First-principles data

Q: What does DFT (PBEsol) give for a film, in (110) orientation, of MgCo$_3$Al$_2$ (~8 Å thick, outermost Al replaced by Tl)?
A: The WF is 4.08 eV.